DFT results

r²SCAN+rVV10 with HSE06 band edges run on P-3m1 ZrSe2(0001) on P42/mnm CoF2(100) finished: VBM of ZrSe2 relative to CoF2 = 2.00 eV, CBM of ZrSe2 relative to CoF2 = -2.12 eV
r²SCAN+rVV10 run on film of cubic LaMg(110) on CaFe2O4-type strontium indate (001) finished: shortest distance across the interface = 1.98 Å, dipole-induced potential shift at the interface = 0.21 eV
r²SCAN+rVV10 run on Cmcm TaB(010) on Pm-3m LaMg(110) finished: interface separation energy = 3.23 J/m^2, shortest distance across the interface = 2.80 Å, contact potential Vc = 1.29 eV
r²SCAN+rVV10 with HSE06 band edges run on trigonal calcium magnesium nitride (10-11)/tetragonal zinc cyanamide (110) interface finished: VBM of CaMg2N2 relative to ZnCN2 = 1.67 eV, CBM of CaMg2N2 relative to ZnCN2 = 0.06 eV
r²SCAN+rVV10 run on zinc(0001)/MoSSe monolayer (Se side down) contact finished: unrelaxed work of adhesion = 0.473 J/m^2, interfacial spacing = 3.218 Å, WF of the contact = 4.182 eV, change in vacuum level upon adsorption of the 2D material = 0.834 eV
r²SCAN+rVV10 run on film of hexagonal SrAg5(11-21) on tetragonal tribarium silicate (110) finished: shortest distance across the interface = 2.27 Å, dipole-induced potential shift at the interface = 1.52 eV
r²SCAN+rVV10 run on Tl(0001) on ZrO2(110) (polar orthorhombic hafnia structure) finished: interfacial separation = 2.56 Å
r2SCAN run on largely disordered Tl3Ir on amorphous ZrO2 with 2 O/nm² between them (remark: a learned potential made the glass; this method failed its lab check) finished: EWF = 4.628 eV